First-principles data

formula & symmetry & theory & result \\
\hline
BaRhIrZn & R3m & r2SCAN meta-GGA & N_5d(E$_F$) of Ba in states/(eV·Ba atom) 0.15; N_4d(E$_F$) of Rh in states/(eV·Rh atom) 1.27; N_5d(E$_F$) of Ir in states/(eV·Ir atom) 1.28; N_3d(E$_F$) of Zn in states/(eV·Zn atom) 0.016 \\
Cs2Tl2Se3 & C2/m & r2SCAN+rVV10 & mean Cs Bader volume 39.1 Å^3; mean Tl Bader volume 31.1 Å^3; mean Se Bader volume 38.8 Å^3 \\
Ac2AsBr2 & R-3m & r2SCAN+rVV10 & formation energy per atom -2.00 eV atom⁻¹ \\
KLiFeBr$_5$ & C2/c & r2SCAN+U+rVV10 & hole mass m$_h$ at 9 degrees from [101] 2.2 m_0; hole mass m$_h$ at 7 degrees from [10$\bar{1}$] 11 m_0; hole mass along the b-axis 18 m_0 \\
C$_8$H$_{14}$AgNO$_5$S & P$\bar{1}$ & r2SCAN+rVV10 & 2p orbital population per N atom (occupied states) 4.0; centroid of the occupied N 2p PDOS (E$_{VBM}$ = 0) -6.28 eV; 1s orbital population per H atom (occupied states) 0.5; centroid of the occupied H 1s PDOS (E$_{VBM}$ = 0) -6.29 eV; 3p orbital population per S atom (occupied states) 1.4; centroid of the occupied S 3p PDOS (E$_{VBM}$ = 0) -7.48 eV \\
LaAcIn2Se4 & P2/m & r2SCAN+rVV10 & principal EFG component V$_{zz}$ at the La site 3.02 ×10²¹ V/m²; EFG asymmetry parameter η at the La site 0.19; magnitude of e²qQ/h at the La site 15.0 MHz; max. NQR freq. (La) 3.21 MHz; principal EFG component V$_{zz}$ at the Ac site 8.57 ×10²¹ V/m²; EFG asymmetry parameter η at the Ac site 0.36 \\
Ba$_2$FeO$_4$ & Pnma & r2SCAN+U & ⟨q$_{Bader}$⟩(Ba) 1.59 e; ⟨q$_{Bader}$⟩(Fe) 1.74 e; ⟨q$_{Bader}$⟩(O) -1.23 e \\
YZn3N3 & P63/mmc & GW (G0W0@r2SCAN) & VBM quasiparticle weight Z 0.76; Z(CBM) 0.80 \\
C$_{10}$H$_{10}$O$_7$ & P$\bar{1}$ & r2SCAN+rVV10 & energy separation between the two highest valence bands 0.00 eV \\
YTi2Si4 & Immm & r2SCAN meta-GGA & ⟨q$_{Bader}$⟩(Y) 1.55 e; ⟨q$_{Bader}$⟩(Ti) 1.27 e; ⟨q$_{Bader}$⟩(Si) -1.02 e \\
C$_9$H$_{24}$Ga$_2$N$_2$ & P2/c & r2SCAN+rVV10 & E$_{hull}$ 160 meV per atom; cohesive energy per atom 3.94 eV atom⁻¹; crystal density 1.60 g/cm^3 \\
KCeFeS$_3$ & Cmcm & r2SCAN+rVV10 & volume 25.0 Å³/atom \\
BaRuGa3 & Cm & r2SCAN meta-GGA & bulk resistivity times mean free path along the axis where the product is largest 268 ×10⁻¹⁶ Ω m² \\
Ba$_2$MnCmO$_6$ & Fm$\bar{3}$m & r2SCAN+U & d$_{NN}$(Mn–O) 1.94 Å; minimum Cm–O interatomic distance 2.20 Å; d$_{NN}$(Ba–O) 2.93 Å \\
TaV2 & P63/mmc & r2SCAN meta-GGA & real part of the dielectric constant at a wavelength of 633 nm 7.1; imaginary dielectric function ε$_2$(633 nm) 38 \\
Pb$_2$(CN$_2$)Br$_2$ & C2/m & HSE06 hybrid DFT & calculated band gap E$_g$ 3.14 eV \\
AlB2-type TiB2 & P6/mmm & r2SCAN meta-GGA & mean imaginary dielectric constant ε₂ due to interband transitions at wavelengths of 800 to 2500 nm 39 \\
SrPt$_2$Zn$_5$ & Immm & r2SCAN meta-GGA & width of the energy range where the principal components of Re ε differ in sign 0.00 eV; mean imaginary dielectric constant ε₂ due to interband transitions at wavelengths of 800 to 2500 nm 41 \\
BiGaWO6 & P-31c & r2SCAN meta-GGA & K/μ 2.30; P-wave velocity V$_P$ 5.41 km s⁻¹; transverse wave speed c$_T$ 2.84 km s⁻¹; average sound speed v$_{avg}$ 3.17 km s⁻¹; Θ$_D$ 405 K; minimum lattice thermal conductivity 1.1 W m⁻¹ K⁻¹ \\
C4H10BClN2O & P-1 & r2SCAN+rVV10 & elastic tensor component C$_{45}$ -1.7 GPa; elastic tensor component C$_{46}$ 2.3 GPa; elastic tensor component C$_{56}$ 1.3 GPa \\
NiRh$_3$In$_4$ & I4/mmm & r2SCAN meta-GGA & width of the energy range where the principal components of Re ε differ in sign 0.00 eV; mean imaginary dielectric constant ε₂ due to interband transitions at wavelengths of 800 to 2500 nm 19 \\
Pt$_5$Zn & C2/m & r2SCAN meta-GGA & bulk resistivity times mean free path along the axis where the product is largest 12.9 ×10⁻¹⁶ Ω m² \\
TlIr(PO4)2 & C2/m & r2SCAN meta-GGA & volume 14.3 Å³/atom \\
Hf$_8$MnPt$_2$ & C2/m & r2SCAN meta-GGA & formation energy per atom -0.39 eV atom⁻¹ \\
MgZrCu$_2$ & P6$_3$/mmc & r2SCAN meta-GGA & ε$_2$^inter(0.5 eV) 48; ε$_2$^inter(0.75 eV) 36; ε$_2$^inter(1 eV) 33; ε$_2$^inter(1.25 eV) 25; ε$_2$^inter(1.5 eV) 16; ε$_2$^inter(2 eV) 15 \\
Zr$_2$FeZn & P4/mmm & r2SCAN meta-GGA & position of the reflectivity dip 570 nm; reflectivity at the dip wavelength 47 % \\
La$_3$Rh$_2$Zn$_9$ & Immm & r2SCAN meta-GGA & formation energy per atom -0.44 eV atom⁻¹ \\
double perovskite NaGdMgWO$_6$ & - & r2SCAN meta-GGA & effective mass of electrons along the crystallographic b axis 2.0 m_0; effective mass of conduction electrons along a direction inclined 6° to the reciprocal lattice vector a* 3.4 m_0; electron m* at 6° relative to the c axis 9.6 m_0 \\
CuAlTiS$_4$ & Imma & r2SCAN meta-GGA & sulfur 3p band centre (filled states only, Fermi level at zero) -3.62 eV \\
K$_2$AgCaCl$_5$ & Cmc2$_1$ & r2SCAN+rVV10 & m*$_h$,a 2.1 m_0; m$_h$* along c 2.4 m_0 \\
AuSb3 & R-3m & r2SCAN+rVV10 & real part of the dielectric constant at a wavelength of 633 nm -40; imaginary dielectric function ε$_2$(633 nm) 19 \\
MgInSn & I4mm & r2SCAN meta-GGA & ⟨q$_{Bader}$⟩(Mg) 1.40 e; ⟨q$_{Bader}$⟩(In) -0.57 e; ⟨q$_{Bader}$⟩(Sn) -0.83 e \\